Task: estimate the r2SCAN-D4//ωB97X-D3(BJ) result for the gas-phase ion-pair formation e⁻ + dmae → CH2NMe2⁻ + HCHO⁺ + e⁻ (parent molecule: 2-dimethylaminoethoxyl radical) (remark: not checked against measurements).
Answer: thermochemical threshold energy at 0 K 11.43 eV

Q: What does ωB97M-V//r2SCAN+rVV10 give for the reaction F* + aniline → NHPh* + HF on amorphous Al$_{2}$O$_{3}$ slab terminated by 7.2 F per nm² (surface cell area 1.11 nm²) (remark: not checked against measurements; one patch of a glass that a learned potential made; the slab has a lower form)?
A: The reaction energy (from the separated reactants to the adsorbed products) is 0.19 eV, the reaction energy (from the separated reactants to the separated products) is 0.55 eV and the desorption energy of the gaseous product is 0.36 eV.

Task: estimate the r2SCAN+rVV10 result for an O atom (bonded to C, and to 3 Ru of the surface) of intact adsorbed acetone on bare Ru(0001) (coverage 0.99 per nm²).
Answer: bond length O-C 1.40 Å, shortest bond length O-Ru (to the surface) 2.13 Å, longest bond length O-Ru (to the surface) 2.20 Å and height above the adsorbate-free surface's top heavy atom 1.5 Å

Q: What does HSE06 on r2SCAN+rVV10 geometries give for monoclinic (P21/c) ZrO2 with Gd on 6.25% of the cation sites, Ga on 6.25% of the cation sites and compensating vacancies on 3.12% of the O sites (stress-free, one quasi-random Zr28Gd2Ga2O62 cell) (remark: not checked against measurements; 4f levels left out)?
A: The computed band gap (counting any defect levels) is 5.34 eV.

Q: What does rev-vdW-DF2//r2SCAN+rVV10 give for the reaction Ru(CO)3(tmm·H)* + H2 → RuH(CO)3* + tmm·H2 on hydroxylated monoclinic ZrO2(-111), with 4.5 bridging OH per nm², carrying the product of O-H* + Ru(tmm)(CO)3 → O-Ru(CO)3(tmm·H)* (surface cell area 1.33 nm²) (remark: not checked against measurements)?
A: The activation barrier (from the adsorbed state) is 1.24 eV, the transition-state energy (relative to the separated reactants) is 1.11 eV, the reaction energy (from the separated reactants to the adsorbed products) is -0.48 eV, the reaction energy (from the separated reactants to the separated products) is 0.54 eV, the reaction energy (from the separated reactants to the separated products, with the surface annealed) is -0.63 eV and the desorption energy of the gaseous product is 1.01 eV.

Task: estimate the RPBE + harmonic transition-state theory on rescaled r2SCAN geometries and vibrations result for O migration by the interstitial mechanism in TiB2 (P6/mmm) (in the fastest direction, within the (001) plane, under 1 bar of O2, as if the solution stayed dilute and no compound formed) (remark: not checked against measurements).
Answer: log10 of the permeability in atoms/(m s) (100 °C) -30.8, log10 of the permeability in atoms/(m s) (400 °C) -9.4 and log10 of the permeability in atoms/(m s) (800 °C) 0.6

Task: estimate the PBEsol on r2SCAN+rVV10 geometries result for CaZrO$_{3}$ (perovskite) (pseudomorphic (001) layer, equibiaxial strain +2%, crystal symmetry P21/m, pseudocubic axis convention a ≤ b) (remark: this method missed its lab check).
Answer: optical permittivity along a 4.71, optical permittivity along b 4.65 and optical permittivity along c 4.69

Task: estimate the transition-state theory on r2SCAN+rVV10 result for dichlorobis(cyclopentadienyl)hafnium adsorbed on OH/NH-covered β-Si$_{3}$N$_{4}$(0001), with 6.0 OH nm⁻² and 6.0 NH nm⁻² (surface cell area 1.50 nm², p = 10 Pa) (remark: not checked against measurements; the slab has a lower form).
Answer: log10 of the equilibrium fractional coverage by the intact molecule, ignoring reactions (250 °C) -7.2

Q: What does transition-state theory on HSE06-D3(BJ)//r2SCAN+rVV10 give for the reaction O-H* + Hf(MeCp)2Me(OMe) → O-Hf(MeCp)2(OMe)* + CH4 (Hf(MeCp)2Me(OMe) = methoxo(methyl)bis(methylcyclopentadienyl)hafnium) at a full inhibitor layer of butylphosphonic acid (bound by BuPO3H2 + OH* → PC4H10O3* + H2O; 3.3 per nm²), less one molecule per cell, on amorphous HfO$_{2}$ with 6.7 OH/nm² (surface cell area 1.19 nm², p = 10 Pa) (remark: not checked against measurements; a product has no bond to the surface, and might desorb; a surface atom is drawn up, over an unknown barrier; an unconfirmed saddle; one patch of a glass that a learned potential made; the separated products may be too high; with estimated vibrations)?
A: The log10 of the net rate per site in s⁻¹, ignoring competing reactions (150 °C) is 0.0, the log10 of the net rate per site in s⁻¹, ignoring competing reactions (250 °C) is -0.1 and the log10 of the net rate per site in s⁻¹, ignoring competing reactions (350 °C) is -0.6.

Task: estimate the PBE0-D3(BJ)//ωB97X-D3(BJ) result for dissociative ionization of gaseous Mn(OAc)$_{2}$ to Mn(OAc)⁺ + OAc + 2e⁻ by electron impact (remark: not checked against measurements).
Answer: thermochemical threshold energy at 0 K 11.66 eV

Task: estimate the PBEsol result for the band of the scissor of SiH2 bonded to two Si (one mode per cell) at the reacting site before the step H* + H* → H2(g) (with one atom from each of two neighbouring top atoms that aren't dimerised (SiH-H and GeH-H); each site atom also has an outer H) on Si(001)(2×1)-H (2.4 nm² surface cell) (remark: not checked against measurements).
Answer: infrared intensity (per cell, field normal to the surface) 12 km/mol

Q: What does optB88-vdW//rev-vdW-DF2 give for the elementary step HCOOH* → HCOO* + H* on F-covered Mo(110) with 10.7 preadsorbed F atoms per nm² (supercell area of 1.12 nm²) (remark: the same calculation in rev-vdW-DF2 missed its lab check on clean surfaces' barriers; the layer has a lower arrangement that the search missed; the barrier may be too high, as the path starts above the reactants' lowest state)?
A: The energy of the transition state less that on the clean surface, both relative to the gas is 0.42 eV.

Task: estimate the ωB97M-V//ωB97X-D3(BJ) result for gaseous FeO⁺ (sextet, cation of: iron monoxide) (remark: the quartet is spin-contaminated, so the true gap may differ much).
Answer: electronic energy of the quartet relative to the sextet 0.17 eV

Q: What does HSE06 (partly with r2SCAN force constants) + T-matrix and Boltzmann transport give for a vacancy on C's site in 4H-SiC (#186) (4H polytype, quasicubic carbon site, +2 charge state, defect density 1 × 10²⁰ cm⁻³, without phonon-electron scattering) (remark: the same calculation in r2SCAN missed its lab check on dopants that give free carriers; the defect's scattering is probably a little low; from a small supercell, whose images affect the defect strongly; a lower structure may have been missed; this charge state may not be the stable one)?
A: The mean phonon-defect scattering rate (2 THz) is 0.47 ns⁻¹, the mean phonon-defect scattering rate (3 THz) is 3.4 ns⁻¹, the mean phonon-defect scattering rate (4 THz) is 31 ns⁻¹, the mean phonon-defect scattering rate (6 THz) is 230 ns⁻¹, the mean phonon-defect scattering rate (8 THz) is 110 ns⁻¹ and the mean phonon-defect scattering rate (12 THz) is 110 ns⁻¹.

Q: What does PBEsol give for one adsorbed O atom on an Ta(110) substrate (remark: the same calculation in r2SCAN+rVV10 missed its lab check on barriers)?
A: The hopping diffusion barrier in the easiest direction is 0.548 eV.

Q: What does r2SCAN+rVV10 give for Ag_2 cluster on graphene (energetically best mounded or standing shape)?
A: The shortest Ag-Ag distance within the cluster is 2.52 Å, the shortest distance to a surface C atom is 2.48 Å, the net Bader charge on the cluster is -0.02 e, the net Hirshfeld spin moment on the cluster is 0.0 μB and the adhesion energy against the free cluster frozen in this shape (positive if bound) is 0.55 eV.